Computed values

Q: What does r2SCAN + SOC give for intermetallic HfV2 (space group I4122, #98)?
A: The orbital moment μL of V for spins parallel to the c axis is -0.031 Bohr magnetons and the V orbital moment for magnetization along the a axis is -0.038 Bohr magnetons.